DFT results

When Sr2EuCu2NbO8 (I4/mcm, no. 140) is calculated with r2SCAN, the magnetisation is 0.40 T. We ran r2SCAN+rVV10 on K2MnSb2Se6 (C2/m, no. 12) and found that its magnetisation is 0.13 T and its spin polarisation at Fermi level is 34 %. We ran r2SCAN+U on AgNiAlF6 (P-31c, no. 163) and found that its magnetisation is 0.20 T. We ran r2SCAN on FeCo5Pt6 (Immm, no. 71) and found that its magnetisation is 1.14 T and its spin polarisation at Fermi level is -60 %.